{"compound": "CsLiCdSe2", "space_group": "P2/m, No. 10", "method": "GGA-PBEsol", "remark": "doubtful: it relaxed to a cell whose proportions differ from the given one's by over 8%", "ΔE vs. I-4m2 order [meV atom⁻¹]": 12.63}
{"compound": "CaFeNiSi2", "space_group": "F222, No. 22", "method": "vdW-DF2", "remark": "doubtful: it includes the strain energy of another functional's geometry", "ΔE vs. I-4m2 order [meV atom⁻¹]": -5.962}
{"compound": "LaMnRuP2", "space_group": "F222, No. 22", "method": "HSE", "remark": "doubtful: it includes the strain energy of another functional's geometry", "ΔE vs. I-4m2 order [meV atom⁻¹]": -20.85}
{"compound": "CeAu4ZnGa", "space_group": "P42/mmc, No. 131", "method": "r²SCAN", "remark": "doubtful: it includes the strain energy of another functional's geometry", "ΔE vs. I-4m2 order [meV atom⁻¹]": -4.712}